1. triclinic VTiP4O14 (P1, No. 1): r²SCAN total magnetic moment per atom 0.1 μB per atom
2. orthorhombic V3HfO8 (Pmmm, No. 47): r²SCAN total magnetic moment per atom 0.2 μB per atom
3. cubic MnBe3 (Pm-3m, No. 221), (111) facet, 11.2 Å thick: LDA total magnetic moment per atom 0.1 μB per atom
4. monoclinic NiCoBr4 (C2/m, No. 12): LDA total magnetic moment per atom 0.8 μB per atom
5. Ni2Cu3 (C2/m), (001) surface, 4.0 Å film: GGA-PBE total magnetic moment per atom 0.2 μB per atom
6. L10 MnNi, (110) facet, 12.3 Å thick: GGA-PBE total magnetic moment per atom 2.2 μB per atom
7. FeCoNi (P2/m), (001) surface, 18.2 Å film: vdW-DF total magnetic moment per atom 1.7 μB per atom
8. Ni2HfTiO6 (R3): r2SCAN0 total magnetic moment per atom 0.4 μB per atom
9. tetragonal Fe2B (diiron boride) (I4/mcm, No. 140), (101) facet, 7.9 Å thick: LDA total magnetic moment per atom 1.1 μB per atom
10. VSi2 (vanadium disilicide), (0001) slab, thickness: approx. 8 Å: GGA-PBEsol total magnetic moment per atom 0.2 μB per atom
11. Y2Mn2AlSb (Amm2), (010) surface, 3.9 Å film: GGA-PBEsol total magnetic moment per atom 1.1 μB per atom
12. rutile vanadium dioxide (P4_2/mnm, No. 136), (100) facet, 6.8 Å thick: GGA-PBEsol total magnetic moment per atom 0.3 μB per atom
13. orthorhombic FeCo (Cmmm, No. 65), (010) facet, 6.0 Å thick: LDA total magnetic moment per atom 2.1 μB per atom
14. hexagonal SrMnO3 (strontium manganite) (P6_3/mmc, No. 194): GGA-PBE (remark: not the ground state) total magnetic moment per atom 0.6 μB per atom
15. CoNiCu (P3m1), (11-20) surface, 4.9 Å film: GGA-PBEsol total magnetic moment per atom 0.8 μB per atom
16. MnFePtCo (P4mm), (110) surface, 6.0 Å film: GGA-PBEsol total magnetic moment per atom 2.2 μB per atom
17. CoCu (C2/m), (100) surface, 10.1 Å film: vdW-DF-cx total magnetic moment per atom 0.8 μB per atom
18. rhombohedral NiPd (R-3m, No. 166), (10-10) facet, 5.4 Å thick: GGA-PBEsol total magnetic moment per atom 0.6 μB per atom
19. Ni2Pt, (001) slab, slab thickness ca. 12 Å, Miller indices {110} referred to the underlying cubic lattice: GGA-PBEsol total magnetic moment per atom 0.6 μB per atom
20. orthorhombic CoMn2O3 (Immm, No. 71), (001) facet, 17.8 Å thick: GGA-PBE total magnetic moment per atom 1.9 μB per atom
21. cubic SnCo2V (Fm-3m, No. 225), (110) facet, 4.3 Å thick: RPBE (remark: doubtful) total magnetic moment per atom 0.1 μB per atom
22. VNbO4 (P-421m): RPBE total magnetic moment per atom 0.3 μB per atom
23. B20 manganese monogermanide, (001) facet, 4.8 Å thick: r²SCAN total magnetic moment per atom 1.7 μB per atom
24. orthorhombic CoCr3S4Br4 (Amm2, No. 38), two-dimensional structure, 2 layers thick: rev-vdW-DF2 total magnetic moment per atom 0.8 μB per atom